First-principles data

| Formula | Symmetry | System | Method | Remark | Result |
|---|---|---|---|---|---|
| Mn3Al2Sn | P-3m1, trigonal | - | optB88-vdW | - | density of states within about 0.2 eV of the Fermi level 1.067 states/eV per atom; spin polarisation near the Fermi level -43.08 %; largest spin moment on one atom 2.740 μB |
| BaAu2Al3 | P6/mmm, hexagonal | - | HSE06 | - | density of states within about 0.2 eV of the Fermi level 0.312 states/eV per atom |
| LaRuGe3 | I4mm, tetragonal | - | r²SCAN+rVV10 | - | density of states within about 0.2 eV of the Fermi level 0.370 states/eV per atom |
| Sn2SSeTe2 | P3m1, trigonal | - | rVV10 | - | density of states within about 0.2 eV of the Fermi level 0.426 states/eV per atom |
| Ti5In3 | Cmmm, orthorhombic | - | r2SCAN | - | density of states within about 0.2 eV of the Fermi level 1.100 states/eV per atom |
| TaVWRu | P4mm, tetragonal | -3% uniaxial strain along [110] | r²SCAN+D3(BJ) | - | density of states within about 0.2 eV of the Fermi level 0.420 states/eV per atom; mean Fermi velocity 3.688 10⁵ m/s; energy relative to the unstrained cell 12.10 meV/atom; uniaxial stress, positive in tension -8.541 GPa |
| BaAs2 | P21/m | on the lattice of CaAs2 | PBEsol | - | density of states within about 0.2 eV of the Fermi level 0.169 states/eV per atom |
| ZrCuAg2 | I-4m2, tetragonal | on the lattice of ZrAuAg2 | r²SCAN+SOC | - | density of states within about 0.2 eV of the Fermi level 0.692 states/eV per atom; mean Fermi velocity 4.003 10⁵ m/s |
| Sc3AlC | P63/mmc | - | rev-vdW-DF2 | - | density of states within about 0.2 eV of the Fermi level 0.313 states/eV per atom |
| Ti2NbNi | P4/mmm, tetragonal | - | HISS | doubtful: it relaxed to a cell whose proportions differ from the given one's by over 8% | density of states within about 0.2 eV of the Fermi level 0.806 states/eV per atom; mean Fermi velocity 3.993 10⁵ m/s |
| Mo2N | P-31m, trigonal | on the lattice of Nb2N | rMS-RPBEl | - | density of states within about 0.2 eV of the Fermi level 0.689 states/eV per atom |
| PtCd5 | P-6m2, hexagonal | - | rVV10 | - | density of states within about 0.2 eV of the Fermi level 0.368 states/eV per atom |
| TaTiRu3 | Cmcm, orthorhombic | - | r2SCAN | - | density of states within about 0.2 eV of the Fermi level 0.407 states/eV per atom |
| IrGe | R-3m | - | PBEsol | - | density of states within about 0.2 eV of the Fermi level 0.480 states/eV per atom; mean Fermi velocity 6.260 10⁵ m/s; shear modulus (Hill average) 27.70 GPa; Young's modulus (Hill average) 79.23 GPa; elastic constant C11 247.5 GPa; elastic constant C12 200.3 GPa |
| Y6InBiO2 | Fm-3m, cubic | - | SCAN | - | density of states within about 0.2 eV of the Fermi level 0.895 states/eV per atom |
| Ba2BiSb2 | Immm | - | PBEsol | - | density of states within about 0.2 eV of the Fermi level 0.436 states/eV per atom |
| TiTaSb | I4/mmm, tetragonal | +5.4% shear strain between [001] and [110] | r²SCAN+SOC | - | density of states within about 0.2 eV of the Fermi level 0.552 states/eV per atom; energy relative to the unstrained cell 7.180 meV/atom; shear stress 2.203 GPa |
| Cu3Au-type Ni3In | - | +1.2% uniaxial strain along [001] | LDA | - | density of states within about 0.2 eV of the Fermi level 1.165 states/eV per atom; mean Fermi velocity 2.131 10⁵ m/s; spin polarisation near the Fermi level -40.14 %; largest spin moment on one atom 0.226 μB |
| Rh2CdHg3 | Cmmm, orthorhombic | -3% uniaxial strain along [010] | SOGGA11 | - | density of states within about 0.2 eV of the Fermi level 0.419 states/eV per atom; energy relative to the unstrained cell 4.217 meV/atom; uniaxial stress, positive in tension -2.038 GPa |
| Ba2Pt2SnSbGe4 | Amm2, orthorhombic | - | r²SCAN+rVV10 | - | density of states within about 0.2 eV of the Fermi level 0.337 states/eV per atom |
| Gd3ScO | Pm-3m | at 1.5 GPa | HISS | not the ground state | density of states within about 0.2 eV of the Fermi level 0.381 states/eV per atom; spin polarisation near the Fermi level 33.60 %; largest spin moment on one atom 7.258 μB |
| In3GaN2SbP | Cm, monoclinic | - | optPBE-vdW | - | density of states within about 0.2 eV of the Fermi level 0.132 states/eV per atom |
| L12 ZrIr3 | - | - | PBEsol | - | density of states within about 0.2 eV of the Fermi level 0.691 states/eV per atom; mean Fermi velocity 5.212 10⁵ m/s; shear modulus (Hill average) 166.5 GPa; Young's modulus (Hill average) 421.1 GPa; elastic constant C11 444.8 GPa; elastic constant C12 224.9 GPa |
| Ti2TaSi3 | P2/m, monoclinic | - | PBEsol | - | density of states within about 0.2 eV of the Fermi level 0.669 states/eV per atom; Drude plasma energy (mean over directions) 6.029 eV; resistivity times mean free path, ρλ (mean over directions) 7.987 10⁻¹⁶ Ω m² |